Simulation summary

When U2SbN2 (103) in I4/mmm (N-terminated, with U2Sb beneath) is calculated with r2SCAN meta-GGA, the tensile surface stress averaged over directions is 1.9 N/m. When TaV2O6 in P42/mnm is calculated with r2SCAN meta-GGA, the states at Fermi level with spin-orbit coupling is 0.33 per eV per atom and the cohesive energy with spin-orbit coupling is 6.59 eV/atom.